Compound  Symmetry  System  Theory  Result
InAl2AsSb2  Cm  -  PBE+D4  computed bandgap energy 0.53 eV
HfZr2CN2  P3m1  phosphorus substituting for nitrogen (next to 3 Hf and 3 Zr), 1-in-8 replacement  DFT-r2SCAN  substitution energy E_sub 3.09 eV